First-principles data

Nb2PtSe2S4 (C2/m); r2SCAN+rVV10; mean phonon frequency (Pt) 112 cm-1; mean phonon frequency (Nb) 205 cm-1; mean phonon frequency (Se) 162 cm-1; mean phonon frequency (S) 288 cm-1
FeHfSbO6 (P4_2nm); r2SCAN+U; mean phonon frequency (Fe) 241 cm-1; mean phonon frequency (Hf) 153 cm-1; mean phonon frequency (Sb) 241 cm-1; mean phonon frequency (O) 458 cm-1
alpha-NaAlO2 (R-3m); r²SCAN; mean phonon frequency (Na) 253 cm-1; mean phonon frequency (Al) 423 cm-1; mean phonon frequency (O) 492 cm-1
C54 TiGe2 (Fddd); r²SCAN; mean phonon frequency (Ti) 236 cm-1; mean phonon frequency (Ge) 160 cm-1
MgCdTe2 (P3m1); r2SCAN+rVV10; mean phonon frequency (Mg) 227 cm-1; mean phonon frequency (Cd) 95 cm-1; mean phonon frequency (Te) 99 cm-1
Li2HgBr4 (I-4); r2SCAN+rVV10; mean phonon frequency (Li) 310 cm-1; mean phonon frequency (Hg) 59 cm-1; mean phonon frequency (Br) 94 cm-1
NbIrS4 (Pmn2_1); r2SCAN+rVV10; mean phonon frequency (Ir) 160 cm-1; mean phonon frequency (Nb) 189 cm-1; mean phonon frequency (S) 296 cm-1
VP4 (C2/c); r²SCAN; mean phonon frequency (V) 249 cm-1; mean phonon frequency (P) 322 cm-1
K2HgCl4·H2O (Pbam); r²SCAN; mean phonon frequency (K) 108 cm-1; mean phonon frequency (Hg) 62 cm-1; mean phonon frequency (O) 325 cm-1; mean phonon frequency (H) 1665 cm-1; mean phonon frequency (Cl) 138 cm-1
BiSe2 (C2/m); r2SCAN+rVV10; mean phonon frequency (Bi) 73 cm-1; mean phonon frequency (Se) 130 cm-1
CuMn2GeS4 (I-42m); r²SCAN; mean phonon frequency (Cu) 107 cm-1; mean phonon frequency (Mn) 159 cm-1; mean phonon frequency (Ge) 159 cm-1; mean phonon frequency (S) 226 cm-1
K2Pu2O7 (C2/c); r²SCAN; mean phonon frequency (K) 121 cm-1; mean phonon frequency (Pu) 157 cm-1; mean phonon frequency (O) 357 cm-1
BaReH9 (Cmcm); r²SCAN; mean phonon frequency (Ba) 77 cm-1; mean phonon frequency (Re) 126 cm-1; mean phonon frequency (H) 1159 cm-1
garnet-type Li3Nd3W2O12; r²SCAN; mean phonon frequency (Li) 462 cm-1; mean phonon frequency (Nd) 139 cm-1; mean phonon frequency (W) 182 cm-1; mean phonon frequency (O) 442 cm-1
D1a WNi4; r²SCAN; mean phonon frequency (W) 141 cm-1; mean phonon frequency (Ni) 212 cm-1
LaPdGa6 (P4/mmm); r²SCAN; mean phonon frequency (La) 91 cm-1; mean phonon frequency (Pd) 135 cm-1; mean phonon frequency (Ga) 147 cm-1